Simulation summary

* TiNbTaN₃ in No. 187, Bi_Ti (site 2 of 2), with 16.7% bismuth: GGA-PBE a-axis lattice constant 2.996 Å, c-axis length 16.59 Å, average nearest-neighbor distance at the 6-coordinate dopant site 2.403 Å, volume change per atom 3.480 %
* ordered W₀.₇₅Mo₀.₂₅Si₂ (010) surface in No. 65, 11.8 Å thick layer: LDA work function Φ 4.65 eV
* ordered Si₀.₅Ge₀.₅ in No. 38, Al_Si (next to 4 Ge), 25% aluminum-substituted, -1.2% equibiaxial strain in (100) ∥ cubic {110}: GGA-PBE a-axis lattice constant 4.063 Å, cell length b 7.839 Å, c-axis length 11.08 Å, average nearest-neighbor distance at the 4-coordinate dopant site 2.450 Å, volume change per atom 1.657 %
* CrFeO3 in R32: GGA-PBE largest on-site spin moment 3.689 μB
* α-chromium (001) surface, 8.5 Å thick layer: GGA-PBEsol (remark: doubtful) average DOS within approximately ±0.2 eV of the Fermi level 1.352 states/eV per atom
* boron arsenide (BAs) in No. 194, sheet, 2-layer slab: rev-vdW-DF2 (remark: doubtful: differences from other cells or methods may come from unequal k-meshes, smearings or other settings) energy of cleavage 0.33 J/m²
* Ga₂Al₄Tl₆S₃Se₉ in No. 8: r2SCAN+D3(BJ) ΔH_mix relative to Tl₂Ga₂SSe₃ (P3m1) and Tl₂Al₂SSe₃ (P3m1) -5.621 meV per atom
* rocksalt strontium sulfide (110) surface, 8.6 Å thick layer: GGA-PBE specific surface energy 0.79 J/m²
* ordered GaSe₀.₅S₀.₅ in No. 187: PBEsol+D3(BJ) bulk modulus 40 GPa
* MoTiTe₄ in No. 187, ε_biaxial = +1.5%, strain plane (0001): rev-vdW-DF2 average DOS within approximately ±0.4 eV of the Fermi level 0.385 states/eV per atom
* ReCrCa₂O₆ in No. 225: SCAN (remark: doubtful) total magnetic moment per atom 0.10 Bohr magnetons per atom
* Bi2InSbS2Te4 in Pm: SevenNet-l3i5+D3(BJ) (machine-learned potential) bulk modulus 35 GPa
* ordered Si₀.₅Ge₂.₅N₄ in No. 166: GGA-PBE directional harmonic mean hole mass ⟨1/m_h*⟩⁻¹ 0.776 m_0
* V₂Nb₃TaC₆ in No. 12, neutral antisite vanadium on the Nb sublattice (site 1 of 2), supercell of 36 atoms: GGA-PBEsol mean outward NN displacement Δr around the defect -0.049 Å, largest displacement magnitude among host-lattice atoms 0.055 Å
* niobium disilicide (NbSi₂) in No. 151, vanadium dopant on a Nb site, substituted fraction x = 1/9: GGA-PBE a-axis lattice constant 4.791 Å, c-axis length 6.588 Å, average nearest-neighbor distance at the 10-coordinate dopant site 2.663 Å, volume change per atom -1.325 %
* A15 GaNb₃, Al_Ga, with 25% aluminum: r²SCAN a-axis lattice constant 5.163 Å, average nearest-neighbor distance at the 12-coordinate dopant site 2.886 Å, volume change per atom 0.153 %
* Si₂CGe in No. 8: GGA-PBE average DOS within approximately ±0.4 eV of the Fermi level 0.099 states/eV per atom
* ordered W₀.₅Mo₀.₅N in No. 156, neutral V_W, supercell of 36 atoms: GGA-PBE average DOS within approximately ±0.4 eV of the Fermi level 0.612 states/eV per atom
* orthorhombic thallium(I) iodide, sheet, 4-layer slab: rev-vdW-DF2 ionisation energy 5.24 eV [experiment: TlI (Cmcm): ionisation energy 5.6 eV (p-type)]
* Al₆MoTi (010) surface in No. 12, 3.8 Å thick layer: rev-vdW-DF2 average DOS within approximately ±0.2 eV of the Fermi level 1.105 states/eV per atom
* Cu₄Ag₃Pt (112̄0) surface in No. 160, 5.4 Å thick layer: GGA-PBEsol nearest-neighbor distance averaged over all atoms 2.532 Å, film thickness (nucleus to nucleus) 4.397 Å, minimum atomic pair distance r_min 2.394 Å
* ordered IrIn₁.₂₅Ga₀.₇₅ in No. 215, Sn_Ga, substituted fraction x = 1/6: vdW-DF-C09 average DOS within approximately ±0.4 eV of the Fermi level 0.466 states/eV per atom
* GaIn₄P₄As (010) surface in No. 8, 8.2 Å thick layer: GGA-PBEsol electron affinity (EA) 4.01 eV
* Al₂InN₃ in No. 156, C_N (site 4 of 6), substituted fraction x = 1/18: GGA-PBEsol (remark: doubtful: the moment doesn't fit the electron count, so bands are partly filled on this k-mesh) computed HOMO-LUMO gap 0.000 eV